{"compound": "the gas-phase reaction Ru(mmp)2 → Ru(mmp) + mmp", "system": "mmp: 1-methoxy-2-methyl-2-propoxo", "method": "a collision-limit estimate on ωB97M-V//PBE0-D3(BJ)", "remark": "not checked against measurements", "upper-limit estimate of log10(k_∞ / s⁻¹) at T = 200 °C": -26.7, "upper-limit estimate of log10(k_∞ / s⁻¹) at T = 300 °C": -18.2, "upper-limit estimate of log10(k_∞ / s⁻¹) at T = 400 °C": -12.2}
{"compound": "t-zirconia", "system": "substitutional niobium on the zirconium site (Nb_Zr), Δμ_i = 0 for all elements, relative to the elemental phases", "method": "rev-vdW-DF2 with HSE06 band edges", "remark": "not checked against measurements", "midgap formation energy [eV]": 1.98, "ground-state defect charge for E_F − E_V = E_g/2 [e]": 1}
{"compound": "α-cristobalite SiO2 (101) with silanol number α_OH = 4.9 nm⁻² (single silanols)", "system": "C atom (bonded to 3 C and La; one of 3 alike) of intact adsorbed La(iPrCp)3, areal coverage of 0.61 per square nanometer", "method": "PBEsol ΔSCF on r2SCAN+rVV10 geometries", "remark": "its lab check passed, but had no case like this; less sure, as electrons probably drifted into a level that the hole pulls down", "C 1s core ionization energy (relative to the vacuum level of the surface with no adsorbate, calibrated using one experimental peak) [eV]": 289.10}
{"compound": "Ru(cyclo[CCHCHCHCH]) adsorbed on Ru(0001) precovered with 3.9 O per nm²", "system": "slab cell with a surface area of 1.02 nm²", "method": "rev-vdW-DF2", "net Bader charge of the adsorbate [e]": -0.27, "ΔΦ (after minus before adsorption) [eV]": -0.80, "upper end of the adsorbate's harmonic vibrational spectrum [1/cm]": 3100}
{"compound": "amorphous Ta2O5 with a surface OH concentration of 4.7 per nm²", "system": "reaction O-H* + O-Hf(NMe2)3* → (O)2Hf(NMe2)2* + HNMe2 (later ligand exchange; following O-H* + Hf(NMe2)4 → O-Hf(NMe2)3* + HNMe2; the grafted Hf is bonded to one O and one OH of the surface), in-plane supercell area 1.27 nm²", "method": "r2SCAN+rVV10", "remark": "not checked against measurements; one patch of a glass that a learned potential made", "ΔE_des of the gaseous product [eV]": 1.82}
{"compound": "InGaZnO4 with an amorphous structure", "system": "O atom (bonded to 3 In and 1 Zn at 2.06 to 2.20 Å), defect-free, melt-quenched sample 3", "method": "r2SCAN", "remark": "such values missed their lab check; a learned potential made the glass", "nuclear quadrupole coupling constant C_Q of ¹⁷O [MHz]": 1.97, "η_Q": 0.08}
{"compound": "amorphous-phase Hf2Si2O5N2", "system": "reaction Hf-N + H2O → Hf-OH + H-N of one molecule with one Hf-N bond, at one 2.17 Å bond picked as typical, with the attacked Hf bonded to 3 N and 5 O, and the leaving N to 1 Si and 3 Hf at angles of 90°, 109° and 125° to the bond", "method": "PBE0-D3(BJ) on r2SCAN+rVV10 geometries", "remark": "barely checked against measurements; a learned potential made the glass; other bonds change too; probably about 0.2 eV too low, to judge by coupled cluster on molecules; the search is unsure in glasses with a metal; the attacked bond doesn't fully break; a higher saddle may lie on the way", "energy of the activated complex relative to the free gas and the bare glass [eV]": 0.74, "barrier height from the molecule's lowest-energy configuration adjacent to the bond [eV]": 1.00}
{"compound": "polar orthorhombic (Pca21) Hf0.5Zr0.5O2 with N on 6.25% of the anion sites and compensating vacancies on 3.12% of the O sites", "system": "stress-free, one quasi-random Hf16Zr16O58N4 cell, single domain, axis 1 the long one and 3 along the polarization as counted from fluorite", "method": "LDA", "remark": "not checked against measurements; the polar phase is strongly distorted", "piezoelectric coefficient d31 [pm/V]": 24.1, "piezoelectric coefficient d32 [pm/V]": -11.1, "piezoelectric coefficient d15 [pm/V]": 2.3, "piezoelectric coefficient d24 [pm/V]": 24.2}
{"compound": "polar orthorhombic HfO2 (space group Pca2₁)", "system": "single-domain (011) epitaxial film at +2% in-plane biaxial strain, 1 ∥ long axis, 3 ∥ polarization defined relative to the fluorite phase", "method": "r2SCAN", "remark": "not checked against measurements", "e33 piezoelectric coefficient [C/m²]": -1.73, "e31 piezoelectric coefficient [C/m²]": -3.48, "e32 piezoelectric coefficient [C/m²]": -1.94, "e15 piezoelectric coefficient [C/m²]": -0.67, "e24 piezoelectric coefficient [C/m²]": 0.50}
{"compound": "bixbyite yttrium oxide", "system": "germanium-nitrogen pair (Ge_Y–N_O), charge +4, C1 symmetry, local vibrational mode: the 2nd highest of 4 found about its light atoms, an asymmetric O-N-O stretch", "method": "r2SCAN", "mode KE fraction on one nearby O": 0.32, "mode kinetic energy fraction on the defect N": 0.30, "fraction of the mode's kinetic energy on one O atom 1.45 Å from the defect N atom": 0.14, "fraction of the mode's kinetic energy on one O atom 1.48 Å from the defect N atom": 0.06, "mode KE fraction on one Ge (1.89 Å from defect N)": 0.06, "tilt of the defect N atom's oscillation direction away from ⟨100⟩ [degrees]": 23}
{"compound": "Σ59 (7-13)[11-2] symmetric tilt grain boundary in fcc Cu", "method": "r2SCAN", "closest Cu-Cu approach [Å]": 2.24}
{"compound": "gaseous AlMeBr", "system": "name: bromo(methyl)aluminium", "method": "ωB97M-V//ωB97X-D3(BJ)", "Al 3s character of the orbital vacated on vertical ionization [%]": 35, "Al 3p character of the orbital vacated on vertical ionization [%]": 28, "Br 4p character of the orbital vacated on vertical ionization [%]": 13, "C 2p character of the orbital vacated on vertical ionization [%]": 12, "portion of the vertically ionised orbital falling outside the shells occupied in the free atoms [%]": 7, "root-mean-square radius of the orbital emptied on vertical ionisation [Å]": 1.9}
{"compound": "2H-molybdenum diselenide", "system": "substitutional arsenic on the molybdenum site (As_Mo)", "method": "r2SCAN+rVV10 with HSE06 band edges", "remark": "a further charge may be stable; this method missed its lab check", "lowest stable defect charge state [e]": -1}
{"compound": "bare Pnma-NiSi(010) (shortest cell edge along b)", "system": "Si atom (bonded to 3 H, and to 2 Ni and Si of the surface) of intact adsorbed SiH3, areal coverage of 0.89 per square nanometer", "method": "RPBE ΔSCF on r2SCAN+rVV10 geometries", "remark": "not checked against measurements; the thin slab distorts; the surface is metastable, as it has a lower form; at best metastable, as a reacted form is lower", "ΔE_B(Si 2p3/2) relative to Si bound to 4 H in SiH4(g), with the adsorbate-free work function φ added to the Fermi-referenced E_B [eV]": -2.41}
{"compound": "H-passivated Si(100)-2×1 with each dimer atom bonded to one H", "system": "reaction PH2(tBu) → PH(tBu)* + H* (opening one of the surface's Si-Si bonds; PH2(tBu) = (tert-butyl)phosphine), at a gas pressure of 10 Pa, in a 1.18 nm² simulation cell", "method": "transition-state theory on rev-vdW-DF2//r2SCAN+rVV10", "remark": "this method missed its lab check on sticking probabilities", "Arrhenius activation energy at 250 °C, relative to the adsorbed state [eV]": 1.05, "log10 of the rate constant from the adsorbed state in s⁻¹ at 250 °C": 2.0, "log10(k_rev/s⁻¹) at 250 °C": 1.1, "log10 of the one-way (forward) rate per site in s⁻¹ at 250 °C, with no reverse reaction": -7.7}
{"compound": "wurtzite-type AlN(0001) capacitor with V-terminated VN(111) electrodes at zero bias", "system": "8 cation planes thick, rock-salt VN strained to fit the film, abrupt single-domain model, at the interface that the polarization points toward", "method": "r2SCAN+rVV10", "remark": "not checked against measurements; the electrode is strained by up to 5.6%; an electrode reconstructed", "N_contacts/A for Al(film)–V(electrode) [per nm²]": 27.5, "shortest contact distance between film Al and electrode V atoms [Å]": 2.71, "avg. contact length, film Al to electrode V [Å]": 2.93}
{"compound": "WAl5", "space_group": "P6_322", "system": "hop of a host Al atom into an adjacent Al vacancy, Al(2b) → Al(2d) jump, 2.81 Å, fractional vector (0.33, 0.67, 0)", "method": "RPBE + a wind-force scattering model", "remark": "the same calculation in r2SCAN missed its lab check; its sign is often wrong in transition metals", "wind effective charge–resistivity product K for current along the hop direction (negative if the atom is pushed with the electrons) [μΩ·cm]": -40}
{"compound": "Zr(C5H5)2Cl2 in the solid state", "system": "molecular solid, P-1, 4 f.u. per primitive cell", "method": "rev-vdW-DF2", "remark": "this method missed its lab check on differences between like compounds; melting and decomposition are ignored; this method overstates metal-organics' vapor pressures, on average over tenfold; this functional's sublimation energies depend on the pseudopotentials", "log10 of the vapor pressure in Pa at 25 °C": -3.4, "log10 of the vapor pressure in Pa at 100 °C": 0.4, "log10 of the vapor pressure in Pa at 150 °C": 2.2, "log10 of the vapor pressure in Pa at 200 °C": 3.6, "equilibrium sublimation temperature at p = 1 Torr [K]": 421}
{"compound": "perovskite-type SrTiO3 in which hafnium replaces 2 of the titanium atoms in 8 formula units", "system": "one quasi-random cell, stress-free, space group Cc", "method": "PBEsol", "remark": "not checked against measurements; functionals give different space groups", "lowest zone-center optical phonon frequency of the 40-atom cell without LO-TO splitting [1/cm]": 42, "highest optical phonon frequency at q = 0 (40-atom cell, no non-analytical correction) [1/cm]": 844}
{"compound": "Cd2AuAg", "space_group": "Fm-3m", "system": "r2SCAN-relaxed structure", "method": "HSE06", "remark": "the lattice has imaginary phonons at 295 K in one or more functionals", "Sharvin conductance per unit area through the (001) plane [×10¹⁵ S/m²]": 0.784, "Sharvin conductance per unit area through the (110) plane [×10¹⁵ S/m²]": 0.766, "Sharvin conductance per unit area through the (111) plane [×10¹⁵ S/m²]": 0.799}
{"compound": "aqueous cleavage of the Si-O bond of Si(OH)3-OH by two HF", "system": "1 M pre-complexed etchant, +3 explicit H2O, associative route", "method": "r2SCAN-D4/SMD//B3LYP-D4", "remark": "this method missed its lab check", "G(product complex) − G(separated reactants) at 25 °C [kJ mol⁻¹]": -10.5}
{"compound": "a 3-layer stack of BN in Ab Ca Ab stacking", "system": "sites lettered from the bottom, anions in capitals, in an applied vertical field D/ε0, positive upward, atoms held fixed, steps are vacuum above minus below, without the applied field's own drop", "method": "LDA", "remark": "not checked against measurements", "potential step at an applied field of 2 V/nm [mV]": 1249.7}
{"compound": "wurtzite AlN co-doped with Mg (8.33% of cation sites) and Ti (8.33% of cation sites)", "system": "(0001) film, biaxial strain ε = -2%, one quasi-random cation arrangement in an Al40Mg4Ti4N48 cell", "method": "r2SCAN+rVV10", "ECN(N)": 3.9, "average bond length l_av of N [Å]": 1.884}
{"compound": "pseudomorphic Mo/Ta(110)", "system": "1 atomic layer", "method": "r2SCAN+rVV10", "vacuum level relative to the Fermi level [eV]": 4.53, "min. distance, first deposited layer to substrate tantalum atoms [Å]": 2.64, "net Bader charge per atom of the first layer [e]": -0.30, "abs(m_s) per atom in the topmost layer, Hirshfeld partitioning [Bohr magnetons]": 0.00, "d-band centre of the outermost atomic layer, referenced to the Fermi energy [eV]": 0.21}
{"compound": "TiO2 (anatase) (101) surface, clean before treatment, with O loss of 2.6 atoms/nm² compensated by 2 Cl per lost O", "system": "1.16 nm² slab cell", "method": "HSE06//r2SCAN+rVV10", "HOMO level of the slab relative to vacuum [eV]": -8.88, "E_CBM − E_vac of the slab [eV]": -5.59}
{"compound": "surface decomposition of CH3CHCH* to CH2CHCH* + H* on the Al termination of RuAl(100)", "method": "harmonic transition-state theory on r2SCAN+rVV10//rev-vdW-DF2", "remark": "the same calculation in rev-vdW-DF2 missed its lab check on barriers", "log10(k_f/s⁻¹) at 200 °C": -1.6, "log10(k_f/s⁻¹) at 300 °C": 0.6, "log10(k_f/s⁻¹) at 400 °C": 2.2, "log10 of the reverse rate coefficient in s⁻¹ per surface site at 300 °C, for unit coverages of the reacting species": 4.0}
{"compound": "H3O⁺-promoted hydrolysis of the Si–N bond of the Si3N4 model cluster Si(NH2)F2-NH2 in water", "system": "3 extra explicit H2O, [etchant] = 1 M, associative alternative to the lowest pathway found", "method": "DLPNO-CCSD(T)/CBS//B3LYP-D4 plus ωB97M-V/SMD solvation", "remark": "this method missed its lab check; rough, as a constrained structure stands in for a saddle; ωB97M-V's Si-N barriers are far below those from measured etch rates", "largest free energy barrier at 25 °C measured from the reactants or any preceding minimum [kJ mol⁻¹]": 67.6}
{"compound": "aqueous half-reaction [MoOF4(H2O)] + e⁻ ⇌ [MoOF4(H2O)]⁻", "method": "r2SCAN-D4/SMD//B3LYP-D4 with 12 explicit outer waters", "remark": "the method's mean absolute error on like measurements is 0.30 V", "standard half-cell reduction potential versus SHE [V]": 0.81}
{"compound": "isolated system of one neutral nickel atom and one neutral yttrium atom", "system": "lowest-energy state found, μ > 0 for Y(δ+) polarity", "method": "scalar-relativistic r2SCAN", "dipole moment at a separation of 1.2 Å [D]": 4.16, "dipole moment at a separation of 1.3 Å [D]": 3.94, "dipole moment at a separation of 1.4 Å [D]": 3.86, "dipole moment at a separation of 1.5 Å [D]": 1.60, "dipole moment at a separation of 1.6 Å [D]": 1.66, "dipole moment at a separation of 1.8 Å [D]": 1.78}
{"compound": "Cu native-oxide surrogate, Cu2O(100) with 5.6 bridging OH per square nanometer", "system": "reaction O-H* + HfCl4 → O-HfCl3* + HCl, at a gas pressure of 10 Pa, in a 1.43 nm² simulation cell", "method": "transition-state theory on rev-vdW-DF2//r2SCAN+rVV10", "remark": "this method missed its lab check on sticking probabilities; with estimated vibrations", "log10 of the net turnover frequency in s⁻¹ at 150 °C, neglecting competing reactions": 3.8, "log10 of the net turnover frequency in s⁻¹ at 250 °C, neglecting competing reactions": 4.0, "log10 of the net turnover frequency in s⁻¹ at 350 °C, neglecting competing reactions": 3.7, "log10 of the net turnover frequency in s⁻¹ at 450 °C, neglecting competing reactions": 3.4}
{"compound": "S_Al in IrAl(110) (Al/Ir-terminated, site depth 4.4 Å)", "method": "rev-vdW-DF2", "height of S relative to the top atomic plane of the clean surface [Å]": -4.10, "S offset from the lattice site [Å]": 0.35, "nearest S–Ir separation [Å]": 2.32, "nearest S–Al separation [Å]": 2.81, "partial charge on S from Bader analysis [e]": -0.18, "maximum host-atom displacement Δr_max [Å]": 0.13}
{"compound": "water-solvated [Cu(HO2)(OH)(H2O)3] complex", "system": "square pyramidal, doublet, ligand bound by 1 O, protonated at O; ligand, in any protonation state: peroxide", "method": "B3LYP-D4/C-PCM with no outer waters", "distance between copper and the coordinating oxygen of the ligand [Å]": 1.957, "Cu–O distance to the hydroxido ligand [Å]": 1.906, "shortest Cu–O_w bond distance [Å]": 2.050, "largest Cu–O_w bond distance [Å]": 2.433}